Calculated properties

bare Ru(0001), ordered monolayer of the phosphonic acid C6H6F9O3P (R-PO(OH)2 → RPO3H* + ½ H2, R = 1H,1H,2H,2H-perfluorohexyl), 2.65 molecules per nm², 1 per cell / BEEF-vdW on rev-vdW-DF2 geometries (remark: not checked against measurements) / reaction energy per molecule (from the uncoated surface and the gas, negative if favourable): -1.71 eV / work function of the uncoated surface: 5.24 eV
uncoated θ-TaN(0001) whose outermost layer is Ta, ordered monolayer of the thiol C18H38S (R-SH → RS* + ½ H2, R = octadecyl), coverage 5.38 molecules nm⁻², 2 per surface cell / rev-vdW-DF2 (remark: not checked against measurements; the uncoated surface has a lower, rebuilt form) / reaction energy per molecule (from the uncoated surface and the gas, negative if favourable): -4.15 eV / reaction energy per area (from the uncoated surface and the gas, negative if favourable): -22.3 eV/nm²
uncoated ZrN(100) substrate, ordered monolayer of the phosphonic acid C6H7O3P (R-PO(OH)2 → RPO3H* + ½ H2, R = phenyl), coverage 3.18 molecules nm⁻², 1 per surface cell / rev-vdW-DF2 (remark: not checked against measurements) / reaction energy per molecule (from the uncoated surface and the gas, negative if favourable): -4.13 eV / reaction energy per area (from the uncoated surface and the gas, negative if favourable): -13.1 eV/nm² / work function of the uncoated surface: 2.73 eV
Si(111):H (1 H per topmost Si), ordered monolayer of the alkene C9H10 (Si-H* + R-CH=CH2 → Si-CH2CH2R*, R = benzyl), coverage 3.91 molecules nm⁻², 2 per surface cell / r2SCAN+rVV10 on rev-vdW-DF2 geometries (remark: not checked against measurements) / reaction energy per molecule (from the uncoated surface and the gas, negative if favourable): -1.91 eV
unmodified platinum (111), ordered monolayer of the phosphonic acid C6H2F5O3P (R-PO(OH)2 → RPO3H* + ½ H2, R = pentafluorophenyl), coverage 3.75 molecules nm⁻², 2 per surface cell / BEEF-vdW on rev-vdW-DF2 geometries (remark: not checked against measurements; includes a rearrangement of the surface) / reaction energy per molecule (from the uncoated surface and the gas, negative if favourable): -0.78 eV
hydroxylated m-HfO₂(-111) with 2.3 μ1-OH and 2.3 bridging OH per nm², ordered monolayer of the silanetriol C12H28O3Si (O-H* + R-Si(OH)3 → O-Si(OH)2R* + H2O, R = dodecyl), coverage 4.58 molecules nm⁻², 2 per surface cell / rev-vdW-DF2 (remark: not checked against measurements; the silanes aren't cross-linked) / reaction energy per molecule (from the uncoated surface and the gas, negative if favourable): -1.90 eV / reaction energy per area (from the uncoated surface and the gas, negative if favourable): -8.7 eV/nm²
bare WC(0001), ending in W, ordered monolayer of the amine C10H6F17N (R-NH2 → RNH2*, R = 1H,1H,2H,2H-perfluorodecyl), coverage 3.42 molecules nm⁻², 1 per surface cell / r2SCAN+rVV10 on rev-vdW-DF2 geometries (remark: not checked against measurements) / reaction energy per molecule (from the uncoated surface and the gas, negative if favourable): -2.17 eV / work function of the uncoated surface: 5.16 eV
uncoated NiAl(110) substrate, ordered monolayer of the carboxylic acid C7HF5O2 (R-COOH → RCOO* + ½ H2, R = pentafluorophenyl), coverage 4.33 molecules nm⁻², 2 per surface cell / optB88-vdW on rev-vdW-DF2 geometries (remark: not checked against measurements) / reaction energy per molecule (from the uncoated surface and the gas, negative if favourable): -2.29 eV
unmodified molybdenum (110), ordered monolayer of the thiol C11H25NS (R-SH → RS* + ½ H2, R = 11-aminoundecyl), coverage 4.09 molecules nm⁻², 2 per surface cell / rev-vdW-DF2 (remark: not checked against measurements) / reaction energy per molecule (from the uncoated surface and the gas, negative if favourable): -3.45 eV / reaction energy per area (from the uncoated surface and the gas, negative if favourable): -14.1 eV/nm² / work function of the uncoated surface: 4.83 eV
uncoated GaN(10-10) substrate, ordered monolayer of the carboxylic acid C11H5F17O2 (R-COOH → RCOO* + H*, R = 1H,1H,2H,2H-perfluorodecyl, H* on a surface anion), coverage 3.04 molecules nm⁻², 1 per surface cell / optB88-vdW on rev-vdW-DF2 geometries (remark: not checked against measurements) / reaction energy per molecule (from the uncoated surface and the gas, negative if favourable): -4.82 eV
uncoated RuAl(110) substrate, ordered monolayer of the amine C6H7N (R-NH2 → RNH2*, R = phenyl), coverage 3.99 molecules nm⁻², 2 per surface cell / r2SCAN+rVV10 on rev-vdW-DF2 geometries (remark: not checked against measurements; r2SCAN+rVV10's magnetism here may be an artefact) / reaction energy per molecule (from the uncoated surface and the gas, negative if favourable): -1.30 eV / work function of the uncoated surface: 4.82 eV
unmodified gold (111), ordered monolayer of the sulfonic acid C4H10O3S (R-SO3H → RSO3* + ½ H2, R = butyl), coverage 3.92 molecules nm⁻², 2 per surface cell / BEEF-vdW on rev-vdW-DF2 geometries (remark: not checked against measurements; without the herringbone reconstruction) / reaction energy per molecule (from the uncoated surface and the gas, negative if favourable): 0.01 eV / work function of the uncoated surface: 5.39 eV
unmodified aluminum (111), ordered monolayer of the phosphonic acid C7H9O3P (R-PO(OH)2 → RPO3H* + ½ H2, R = benzyl), coverage 4.84 molecules nm⁻², 2 per surface cell / BEEF-vdW on rev-vdW-DF2 geometries (remark: not checked against measurements; a thicker slab binds a little more weakly) / reaction energy per molecule (from the uncoated surface and the gas, negative if favourable): -2.08 eV
adsorbate-free β-phase Ga₂O₃(010), ordered monolayer of C6H6O (R-OH → RO* + H*, R = phenyl, H* on a surface anion), coverage 1.46 molecules nm⁻², 1 per surface cell / BEEF-vdW on rev-vdW-DF2 geometries (remark: not checked against measurements; the uncoated surface has a lower, rebuilt form; includes a rearrangement of the surface) / reaction energy per molecule (from the uncoated surface and the gas, negative if favourable): -2.42 eV
surface-hydroxylated alpha-Al₂O₃(0001) with bridged OH groups at an areal density of 15.3 nm⁻², ordered monolayer of the aminosilane C10H16F9NSi (O-H* + R-SiMe2(NMe2) → O-SiMe2R* + HNMe2, R = 1H,1H,2H,2H-perfluorohexyl), coverage 2.56 molecules nm⁻², 2 per surface cell / optB88-vdW on rev-vdW-DF2 geometries (remark: not checked against measurements) / reaction energy per molecule (from the uncoated surface and the gas, negative if favourable): -1.04 eV
clean hexagonal La₂O₃(0001) slab, ordered monolayer of the thiol C12H26S (R-SH → RS* + H*, R = dodecyl, H* on a surface anion), coverage 3.74 molecules nm⁻², 2 per surface cell / BEEF-vdW on rev-vdW-DF2 geometries (remark: not checked against measurements; includes a rearrangement of the surface) / reaction energy per molecule (from the uncoated surface and the gas, negative if favourable): -1.86 eV
unmodified niobium (110), ordered monolayer of the phosphonic acid C6H7O3P (R-PO(OH)2 → RPO3H* + ½ H2, R = phenyl), coverage 5.21 molecules nm⁻², 2 per surface cell / rev-vdW-DF2 (remark: not checked against measurements; a packing that reacted further is lower, so the layer may not last) / reaction energy per molecule (from the uncoated surface and the gas, negative if favourable): -2.81 eV / reaction energy per area (from the uncoated surface and the gas, negative if favourable): -14.6 eV/nm²
hydroxylated monoclinic ZrO₂ (-111) with a bridging OH coverage of 4.5 per nm², ordered monolayer of the aminosilane C22H49NSi (O-H* + R-SiMe2(NMe2) → O-SiMe2R* + HNMe2, R = octadecyl), coverage 2.25 molecules nm⁻², 1 per surface cell / r2SCAN+rVV10 on rev-vdW-DF2 geometries (remark: not checked against measurements; includes a rearrangement of the surface) / reaction energy per molecule (from the uncoated surface and the gas, negative if favourable): -2.39 eV
bare Ti(0001), ordered monolayer of the carboxylic acid C5H10O2 (R-COOH → RCOO* + ½ H2, R = butyl), 4.49 molecules per nm², 1 per cell / r2SCAN+rVV10 on rev-vdW-DF2 geometries (remark: not checked against measurements; r2SCAN+rVV10's magnetism here may be an artefact; a carboxylate has bent over, and binds through its carbon too; without spin, though the layer may be magnetic) / reaction energy per molecule (from the uncoated surface and the gas, negative if favourable): -5.63 eV
bare rutile SnO2(110), ordered monolayer of the phosphonic acid C6H6F9O3P (R-PO(OH)2 → RPO3H* + H*, R = 1H,1H,2H,2H-perfluorohexyl, H* on a surface anion), 1.86 molecules per nm², 2 per cell / optB88-vdW on rev-vdW-DF2 geometries (remark: not checked against measurements; sensitive to the slab's thickness; protons moved, so the layer isn't quite the equation's product) / reaction energy per molecule (from the uncoated surface and the gas, negative if favourable): -4.66 eV
unmodified silver (111), ordered monolayer of the sulfonic acid C10H5F17O3S (R-SO3H → RSO3* + ½ H2, R = 1H,1H,2H,2H-perfluorodecyl), coverage 2.78 molecules nm⁻², 1 per surface cell / optB88-vdW on rev-vdW-DF2 geometries (remark: not checked against measurements) / reaction energy per molecule (from the uncoated surface and the gas, negative if favourable): -2.09 eV
unmodified copper (110), ordered monolayer of the thiol C12H26S (R-SH → RS* + ½ H2, R = dodecyl), coverage 4.46 molecules nm⁻², 2 per surface cell / optB88-vdW on rev-vdW-DF2 geometries (remark: not checked against measurements; without the metal adatoms that real thiolates bind; a thicker slab binds a little more weakly) / reaction energy per molecule (from the uncoated surface and the gas, negative if favourable): -2.81 eV
unmodified rhodium (111), ordered monolayer of the phosphonic acid C11H23O3P (R-PO(OH)2 → RPO3H* + ½ H2, R = undec-10-enyl), coverage 3.22 molecules nm⁻², 1 per surface cell / optB88-vdW on rev-vdW-DF2 geometries (remark: not checked against measurements) / reaction energy per molecule (from the uncoated surface and the gas, negative if favourable): -2.73 eV
uncoated TiN(100) substrate, ordered monolayer of the carboxylic acid C19H38O2 (R-COOH → RCOO* + ½ H2, R = octadecyl), coverage 3.74 molecules nm⁻², 1 per surface cell / optB88-vdW on rev-vdW-DF2 geometries (remark: not checked against measurements) / reaction energy per molecule (from the uncoated surface and the gas, negative if favourable): -4.52 eV